Formula; Symmetry; System; Method; Remark; Result
K4AgAuP2; C2/m; -; AM05; doubtful; hole mass (harmonic mean over directions) 1.684 m_e
Mg1 O6 Si2 Zn1; R3; -; PBE; -; bulk modulus 181 GPa
Mo1 Si8 W3; Cmmm; iron replacing tungsten (Fe_W) (site 1 of 2), 1/9 substitution; PBEsol; -; "density of states within about 0.4 eV of the Fermi level 0.150 states/eV per atom; spin polarisation near the Fermi level 3.03 %; net spin moment of the cell 1.739 μB; largest spin moment on one atom 1.373 μB"
Al1 In1 Sb2; R3m; silicon replacing antimony (Si_Sb) (next to 3 Al and 1 In), 1/14 substitution; PBEsol; -; "calculated widest gap near the Fermi level 0.512 eV; calculated gap between filled and empty levels 0.000 eV"